Simulation summary

At the DFT-PBEsol level, a two-dimensional crystal of BiSbSe<sub>3</sub> shows a mean distance to the closest neighbouring atom of 2.806 Å, a geometric thickness (center to center of the outermost atoms) of 6.928 Å, an a of 4.053 Å, a cell length b of 7.040 Å and a d<sub>avg</sub> (Se site to first-shell neighbours) of 2.916 Å.
According to DFT-PBEsol, a two-dimensional crystal of tin monoxide (+4% uniaxial strain in its plane, at right angles to a shortest lattice vector, other dimensions held) has a mean distance to the closest neighbouring atom of 2.126 Å, a geometric thickness (center to center of the outermost atoms) of 2.645 Å, a shortest Sn–X distance (X in the first shell) of 2.126 Å and a longest Sn bond length in the first coordination shell of 2.157 Å.